Within HSE06 on r²SCAN geometries, an O atom (bonded to 1 In, 1 Ga and 2 Zn; to 1 In, 1 Ga and 1 Zn without the defect; 2.80 Å from the defect) at interstitial H (charge -1; as a hydroxyl; nearest metals Ga at 2.4 Å, Ga at 2.6 Å, Zn at 2.9 Å, In at 2.9 Å and Zn at 3.0 Å) in amorphous-phase InGaZnO4 (remark: such values missed their lab check; a learned potential made the glass; it may ionize in a larger cell; metals trap two of the electrons, and in HSE06 such forms are almost never as stable as charge +1; includes a lasting rearrangement of the glass) is found to have a NQCC C_Q for ¹⁷O of 2.61 MHz.